Computed values

compound & space group & case & functional & result \\
\hline
Zr$_4$FeCu$_3$ & P4/mmm, no. 123 & neutral point defect V$_\text{Fe}$, 32-atom supercell & r2SCAN meta-GGA & electronic DOS in a window of about ±0.4 eV centered on the Fermi energy 0.813 states/eV per atom; spin polarisation in the vicinity of the Fermi level -3.75 %; net spin magnetic moment per cell 6.047 μ_B; maximum local spin moment 1.936 μ_B \\
LiSrBO$_3$ & P2$_1$/c, no. 14 & point defect Ga$_\text{B}$, 1 out of 4 & r2SCAN meta-GGA & substitutional energy 3.83 eV \\